Simulation summary

Within transition-state theory on RPBE with r²SCAN+rVV10's prefactor, one adsorbed gold atom at a step with a triangular microfacet (B type) on the (111) surface of aluminum (remark: the same calculation in r2SCAN+rVV10 missed its lab check on barriers) is found to have a hopping rate per path for step descent at 25 °C of 4.7e+09 s⁻¹, a hopping rate per path for step descent at 100 °C of 1.5e+10 s⁻¹ and a hopping rate per path for step descent at 250 °C of 5.9e+10 s⁻¹.